NaMoCl6 (P4_2/m) / r²SCAN+U+rVV10 / absolute value of the nuclear quadrupole coupling constant of molybdenum 7.40 MHz / highest Mo NQR frequency 2.21 MHz
Cs3KZn2Cl8 (P-3m1) / r²SCAN+rVV10 / absolute value of the nuclear quadrupole coupling constant of zinc 10.6 MHz / highest Zn NQR frequency 3.19 MHz